First-principles data

1. AlSrSi₅O₂N₇ [P1, triclinic]: r2SCAN meta-GGA max. polar LO freq. 1193 cm^-1
2. HfSrGe₂O₇ [C2, monoclinic], at T = 300 K: r2SCAN meta-GGA median phonon group velocity (heat-carrying modes, κ_max direction) 2.5 km/s, median relaxation time τ of the heat carriers in the direction of maximum thermal conductivity 6.4 ps
3. IrLaGe₃ [I4mm, tetragonal]: PBEsol + SOC ωp (E ∥ a) 3.4 eV, c-axis plasma frequency 3.9 eV
4. Mg₂P₂Se₆ [C2/m, monoclinic]: r²SCAN+rVV10 phonon contribution to the Helmholtz free energy (T = 50 K) 38 meV per atom, phonon contribution to the Helmholtz free energy (T = 100 K) 34 meV per atom, phonon contribution to the Helmholtz free energy (T = 200 K) 15 meV per atom, phonon contribution to the Helmholtz free energy (T = 298 K) -13 meV per atom, phonon contribution to the Helmholtz free energy (T = 600 K) -141 meV per atom, phonon contribution to the Helmholtz free energy (T = 1000 K) -370 meV per atom
5. Ag2ZnSiTe4 [I-4]: r²SCAN+rVV10 one-dimensional rms displacement of Ag atoms at 0 K 0.053 Å, one-dimensional rms displacement of Zn atoms at 0 K 0.052 Å, one-dimensional rms displacement of Si atoms at 0 K 0.051 Å, one-dimensional rms displacement of Te atoms at 0 K 0.042 Å
6. double perovskite Ba2MnMoO6 [Fm-3m]: r²SCAN+U (remark: without LO-TO splitting) maximum zone-center phonon frequency (no LO-TO splitting) 775 cm^-1
7. X1-Ho₂SiO₅, at T = 300 K: r2SCAN meta-GGA κ_lat 2.6 W/m·K, monoisotopic lattice thermal conductivity 2.6 W/m·K, lattice thermal conductivity of a polycrystal with 100 nm grains 2.1 W/m·K, phonon thermal diffusivity Dph 1.1 mm²/s, heat capacity at constant volume (Cv) 2.45 MJ/(m³ K), heat-capacity-weighted anharmonic linewidth (% of frequency) 2.5
8. double perovskite UMnSr₂O₆: r²SCAN+U one-dimensional rms displacement of Sr atoms at 298 K 0.090 Å, one-dimensional rms displacement of Mn atoms at 298 K 0.076 Å, one-dimensional rms displacement of U atoms at 298 K 0.061 Å, one-dimensional rms displacement of O atoms at 298 K 0.098 Å
9. ZnGeTeO₆ [P312, trigonal], at T = 600 K: r2SCAN meta-GGA cubic force at classical thermal amplitudes (% of harmonic) 17, percentage contribution of four-phonon processes to the scattering of heat-carrying phonons 21, percentage contribution of tunneling to thermal conductivity 12
10. Ta₃SnS₆ [P6₃/mcm, hexagonal]: HSE06 + SOC intrinsic electron or hole concentration at 300 K 2.9e+21 cm^-3, intrinsic electron or hole concentration at 600 K 2.9e+21 cm^-3, intrinsic electron or hole concentration at 900 K 2.9e+21 cm^-3
11. CrMgF₄ [C2/c, monoclinic], at T = 300 K: r²SCAN+U cubic force at classical thermal amplitudes (% of harmonic) 20, percentage contribution of four-phonon processes to the scattering of heat-carrying phonons 16, percentage contribution of tunneling to thermal conductivity 11
12. AlSe [P6₃mc, hexagonal]: r²SCAN+rVV10 and r²SCAN ν of the strongest IR band 298 cm^-1, IR intensity of the most intense mode 334 km/mol, sum of infrared (IR) band intensities 464 km/mol, max. polar LO freq. 461 cm^-1